Calculated properties

ZrTe₂ (space group C2/m, monoclinic), Sb-on-Te substitution (Sb_Te), substitution level 1/24; HISS; near-Fermi-level density of states (DOS, window half-width ≈ 0.4 eV): 0.139 states/eV per atom
Ta3Te5Se (space group Cm); r2SCAN+D3(BJ); average distance from Te to its 3 nearest neighbors: 2.809 Å; average distance from Se to its 3 nearest neighbors: 2.587 Å
SrCuGe(001) (space group P2₁3, cubic), d_slab = 12.9 Å; DFT-r2SCAN; work function: 3.3 eV
BaSr₃Sn₂O₈ (space group Amm2, orthorhombic); HSE12 (remark: doubtful: it includes the strain energy of another functional's geometry); E_mix (ref. Ba₂SnO₄ and Sr₂SnO₄, both I4/mmm): 8.787 meV atom⁻¹
LaTiSi (space group P4/nmm, tetragonal); DFT-PBEsol; near-Fermi-level density of states (DOS, window half-width ≈ 0.4 eV): 1.180 states/eV per atom
ZrRuNiIn (space group F-43m); MACE-MPA-0 (machine-learned potential); K_0: 147 GPa
Ca₂YCu₂ (space group P4/mbm, tetragonal), Co-on-Cu substitution (Co_Cu), substitution level 1/12; DFT-HSE06; near-Fermi-level density of states (DOS, window half-width ≈ 0.4 eV): 0.579 states/eV per atom
CoPtSe₄, neutral Se-on-Co antisite (Se_Co) in a sheet, 36 atoms per supercell; DFT-PBEsol; work function: 5.3 eV
La₃PAs₂ (space group Immm, orthorhombic); DFT-HSE06 (remark: doubtful: the gap is so narrow that the bands may be crossed or inverted); calculated E_g^dir: 0.527 eV
Hf₂TiSe₄Te₂ (space group C2/m, monoclinic), 2D form, layer number N = 1; r2SCAN+D3(BJ); formation energy: -1.2 eV atom⁻¹
Zr₆PtIn (space group Pm3̄, cubic), neutral vacancy on the Pt sublattice (V_Pt), 32-atom supercell, elemental reference states; DFT-HSE06 (remark: doubtful: it includes the strain energy of another functional's geometry); E_form: 5.5 eV
CaScSe₂(101̄0) (space group R3̄m, rhombohedral), d_slab = 6.8 Å; DFT-r2SCAN; γ_surf: 1.1 J/m2
RbBeI₃ (space group C2/m, monoclinic), neutral interstitial Xe (Xeᵢ), 30 atoms per supercell; DFT-r2SCAN; largest displacement magnitude among host-lattice atoms: 1.636 Å
Pd₂In₃ (space group P3̄m1, trigonal), Ni-on-In substitution (Ni_In) (6-fold site), substitution level 1/18; DFT-r2SCAN (remark: doubtful: the k-mesh, or the interpolation on it, may be too coarse); a-axis lattice constant: 4.548 Å; cell parameter along the c axis: 5.496 Å; average bond length at the dopant site (6 nearest neighbors): 2.731 Å
Mg2VI6 (space group P-31m), sheet, 1 layer; PET-OMat-S+D3(BJ) (machine-learned potential); formation energy: -1.1 eV atom⁻¹
BaCaMo₂O₈ (space group I4̄, tetragonal); PET-OMAD-S (machine-learned potential); K_0: 68 GPa
Mg₃Pd₁₂Al (space group P4/mmm, tetragonal), neutral vacancy on the Pd sublattice (V_Pd) (site 2 of 5), 32-atom supercell, elemental reference states; PET-OMat-S (machine-learned potential); E_form: 0.9 eV
TaPd₆Cu₅(010) (space group Cmmm, orthorhombic), d_slab = 17.6 Å; DFT-r2SCAN; work function: 4.6 eV
Sc3Rh (space group Pnma), (110) surface, 7.8 Å film; WC (remark: doubtful: it includes the strain energy of another functional's geometry); γ_surf: 1.6 J/m2
CaAg₄Al₆ (space group P6̄m2, hexagonal); DFT-HSE06; near-Fermi-level density of states (DOS, window half-width ≈ 0.4 eV): 0.246 states/eV per atom
Cu₅Si₂S₇ (space group P1, triclinic), Ga-on-Si substitution (Ga_Si), substitution level 1/4; DFT-HSE06; energy of substitution: 0.6 eV
Hf2MnRh, (110) film, about 9 Å thick; DFT-HSE06; magnetization M: 0.4 Bohr magnetons per atom
Mg₃Pd₂Ag₃(101̄0) (space group P6̄2m, hexagonal), d_slab = 18.8 Å; mBEEF; near-Fermi-level density of states (DOS, window half-width ≈ 0.2 eV): 0.318 states/eV per atom
Cu2HgGeSe2Te2 (space group Fmm2), (110) surface, 11.9 Å film; DFT-PBEsol; work function: 4.7 eV